Calculated properties

amorphous SiO2 with 4.1×10¹⁴ OH/cm², reaction O-H* + HfCp2Me2 → O-Hf(C5H5)2Me* + CH4 (HfCp2Me2 = bis(cyclopentadienyl)dimethylhafnium) at a full inhibitor layer of (dimethylamino)trimethylsilane (bound by SiMe3(NMe2) + H* → SiC3H9* + C2H7N; 2.8 per nm²), in-plane cell area 1.45 nm² / optB88-vdW//r2SCAN+rVV10 (remark: not checked against measurements; from a constrained structure, not a true saddle; one patch of a glass that a learned potential made; the slab has a lower form; the true top may be higher) / TS energy relative to separated reactants 1.77 eV / activation barrier relative to the adsorbed state 2.57 eV / transition-state energy difference between the inhibited and uninhibited surfaces (inhibited − uninhibited, each at its best site) 2.83 eV
amorphous HfO2 with 6.7×10¹⁴ OH/cm², reaction O-H* + Hf(NMe2)4 → O-Hf(NMe2)3* + HNMe2 (Hf(NMe2)4 = tetrakis(dimethylamido)hafnium) at a full inhibitor layer of methanesulfonic acid (bound by MeSO3H + OH* → CH3SO3* + H2O; 4.2 per nm²), less one molecule per cell,, in-plane cell area 1.19 nm² / HSE06-D3(BJ)//r2SCAN+rVV10 (remark: not checked against measurements; an unconfirmed saddle; one patch of a glass that a learned potential made; the reference layer relaxed to a lower form) / TS energy relative to separated reactants -0.56 eV / activation barrier relative to the adsorbed state 0.47 eV / transition-state energy difference between the inhibited and uninhibited surfaces (inhibited − uninhibited, each at its best site) 1.49 eV